Calculated properties

methylated amorphous SiO2 (a model of SiOCH), with 2.8 Si-CH3 and 1.4 OH per nm², reaction O-H* + Hf(OiPr)4 → O-Hf(OiPr)3* + iPrOH (Hf(OiPr)4 = tetraisopropoxohafnium), 1.45 nm² cell; r2SCAN+rVV10 (remark: one patch of a glass that a learned potential made; the slab may have a lower form); length of the new Hf-O bond in the product: 1.97 Å
hydroxylated (-111) surface of monoclinic HfO₂, bearing 2.3 terminal and 2.3 bridging OH groups per square nanometre, reaction O-H* + HfBr4 → O-HfBr3* + HBr (first ligand exchange), slab model with a 1.31 nm² lateral cell; r2SCAN+rVV10 (remark: other bonds change too); length of the new Hf-O bond in the product: 1.99 Å
amorphous Ta₂O₅ surface bearing 4.7 OH groups per nm², reaction O-H* + Hf(MeCp)2Me2 → O-Hf(MeCp)Me2* + MeCpH (Hf(MeCp)2Me2 = dimethylbis(methylcyclopentadienyl)hafnium), 1.27 nm² of surface per supercell; r2SCAN+rVV10 (remark: one patch of a glass that a learned potential made; the slab has a lower form); length of the new Hf-O bond in the product: 1.98 Å